Computed values

gaseous Ni(MeCp)(OH), name: hydroxo(methylcyclopentadienyl)nickel | r2SCAN-D4//ωB97X-D3(BJ) (remark: not checked against measurements) | vertical ionization energy: 7.67 eV | IE_ad: 7.37 eV
gaseous Ru(CO)(PF3), name: carbonyl(trifluorophosphine)ruthenium | ωB97M-V//ωB97X-D3(BJ) (remark: not checked against measurements; a ground state's spin is unsure) | vertical ionization energy: 7.52 eV | IE_ad: 7.15 eV | electron affinity at the fixed neutral geometry: 0.97 eV | EA_ad: 1.56 eV
gaseous AlMeBr2, name: dibromo(methyl)aluminium | B2GP-PLYP-D3(BJ)//ωB97X-D3(BJ) | vertical ionization energy: 10.52 eV | IE_ad: 9.99 eV
gaseous Ru(CO), name: carbonylruthenium | PBE0-D3(BJ)//ωB97X-D3(BJ) (remark: not checked against measurements) | vertical ionization energy: 7.75 eV | IE_ad: 7.59 eV | electron affinity at the fixed neutral geometry: 0.96 eV | EA_ad: 1.03 eV | negative-ion vertical detachment energy: 1.08 eV
gaseous MoH2Cl, name: chlorodihydridomolybdenum | r2SCAN-D4//ωB97X-D3(BJ) (remark: not checked against measurements) | vertical ionization energy: 8.91 eV | AIE (cation rearranges): 8.21 eV | electron affinity at the fixed neutral geometry: 1.19 eV | EA_ad: 1.88 eV | negative-ion vertical detachment energy: 2.65 eV
gaseous MoCp2F, name: bis(cyclopentadienyl)fluoromolybdenum | r2SCAN-D4//ωB97X-D3(BJ) (remark: not checked against measurements) | vertical ionization energy: 6.13 eV | IE_ad: 6.08 eV | electron affinity at the fixed neutral geometry: 0.36 eV | EA_ad: 0.78 eV | negative-ion vertical detachment energy: 1.04 eV
gaseous NMe2, name: dimethylaminyl radical | CCSD(T)//ωB97X-D3(BJ) (remark: not checked against measurements) | vertical ionization energy: 9.65 eV | electron affinity at the fixed neutral geometry: 0.32 eV | negative-ion vertical detachment energy: 0.58 eV
gaseous BCl2(O2CH), name: dichloro(formato)borane | B2GP-PLYP-D3(BJ)//ωB97X-D3(BJ) (remark: not checked against measurements) | vertical ionization energy: 11.67 eV | IE_ad: 10.64 eV | EA_ad: 0.71 eV | negative-ion vertical detachment energy: 2.63 eV
gaseous SnMe2F2, name: difluorodimethyltin | ωB97M-V//ωB97X-D3(BJ) (remark: not checked against measurements) | vertical ionization energy: 10.98 eV | IE_ad: 10.15 eV | EA_ad: 0.59 eV | negative-ion vertical detachment energy: 2.47 eV
gaseous C2F2, name: difluoroacetylene | r2SCAN-D4//ωB97X-D3(BJ) (remark: this method's mean absolute error is over its lab check's limit) | vertical ionization energy: 10.99 eV | EA_ad: 0.86 eV
gaseous SnCl2I, name: dichloroiodotin | r2SCAN-D4//ωB97X-D3(BJ) (remark: not checked against measurements) | vertical ionization energy: 9.02 eV | IE_ad: 8.38 eV | EA_ad: 3.89 eV
gaseous ZrCl2I, name: dichloroiodozirconium | CCSD(T)//ωB97X-D3(BJ) | vertical ionization energy: 7.82 eV
gaseous InMe(OMe)2, name: dimethoxo(methyl)indium | PBE0-D3(BJ)//ωB97X-D3(BJ) (remark: not checked against measurements) | vertical ionization energy: 8.97 eV | IE_ad: 8.33 eV | EA_ad: 0.98 eV | negative-ion vertical detachment energy: 1.86 eV
gaseous C6F5, name: pentafluorophenyl radical | B2GP-PLYP-D3(BJ)//ωB97X-D3(BJ) (remark: not checked against measurements) | vertical ionization energy: 10.06 eV | electron affinity at the fixed neutral geometry: 2.86 eV | negative-ion vertical detachment energy: 3.57 eV
gaseous Ti(C5Me5)(OMe)2, name: dimethoxo(pentamethylcyclopentadienyl)titanium | PBE0-D3(BJ)//ωB97X-D3(BJ) (remark: not checked against measurements) | vertical ionization energy: 6.00 eV | IE_ad: 5.86 eV
gaseous MnOBr, name: bromooxomanganese | B2GP-PLYP-D3(BJ)//ωB97X-D3(BJ) (remark: not checked against measurements) | vertical ionization energy: 10.43 eV | AIE (cation rearranges): 9.42 eV | electron affinity at the fixed neutral geometry: 2.76 eV | EA_ad: 2.89 eV | negative-ion vertical detachment energy: 3.11 eV
gaseous InMe(tBu), name: (tert-butyl)(methyl)indium | ωB97M-V//ωB97X-D3(BJ) (remark: not checked against measurements) | vertical ionization energy: 6.58 eV | IE_ad: 5.67 eV | electron affinity at the fixed neutral geometry: 0.98 eV | EA_ad: 1.36 eV | negative-ion vertical detachment energy: 1.56 eV
gaseous PdS, name: palladium monosulfide | B2GP-PLYP-D3(BJ)//ωB97X-D3(BJ) (remark: not checked against measurements) | vertical ionization energy: 8.79 eV | IE_ad: 8.80 eV | electron affinity at the fixed neutral geometry: 1.86 eV | EA_ad: 1.86 eV | negative-ion vertical detachment energy: 1.88 eV
gaseous YBr3, name: yttrium tribromide | CCSD(T)//ωB97X-D3(BJ) (remark: not checked against measurements) | vertical ionization energy: 10.74 eV | IE_ad: 10.00 eV | electron affinity at the fixed neutral geometry: 1.55 eV | EA_ad: 1.70 eV | negative-ion vertical detachment energy: 1.78 eV
gaseous InCl2(OEt), name: dichloro(ethoxo)indium | r2SCAN-D4//ωB97X-D3(BJ) (remark: not checked against measurements) | vertical ionization energy: 9.91 eV | electron affinity at the fixed neutral geometry: 0.83 eV | EA_ad: 2.20 eV | negative-ion vertical detachment energy: 3.21 eV
gaseous Sc(SH)2, name: bis(sulfanyl)scandium | CCSD(T)//ωB97X-D3(BJ) (remark: not checked against measurements) | vertical ionization energy: 7.11 eV | IE_ad: 6.71 eV | electron affinity at the fixed neutral geometry: 1.53 eV | EA_ad: 1.59 eV | negative-ion vertical detachment energy: 1.60 eV
gaseous BMe3(PH3), name: trimethyl(phosphine)boron | r2SCAN-D4//ωB97X-D3(BJ) (remark: not checked against measurements) | vertical ionization energy: 9.43 eV | IE_ad: 8.44 eV
gaseous LuF2, name: lutetium difluoride | ωB97M-V//ωB97X-D3(BJ) (remark: not checked against measurements) | vertical ionization energy: 7.02 eV | IE_ad: 6.94 eV | electron affinity at the fixed neutral geometry: 1.40 eV | EA_ad: 1.46 eV | negative-ion vertical detachment energy: 1.50 eV
gaseous Ir(CO)3(NO), name: tricarbonyl(nitrosyl)iridium | r2SCAN-D4//ωB97X-D3(BJ) (remark: not checked against measurements) | vertical ionization energy: 9.04 eV | IE_ad: 8.56 eV | electron affinity at the fixed neutral geometry: 0.54 eV | EA_ad: 1.60 eV | negative-ion vertical detachment energy: 2.38 eV